dissociation of an isolated RhH2F molecule into RhH2 and F⁻ upon capture of a free electron
functional: ωB97M-V//ωB97X-D3(BJ)
remark: not checked against measurements; a species has a lower, rearranged form
0 K thermochemical threshold energy: 0.30 eV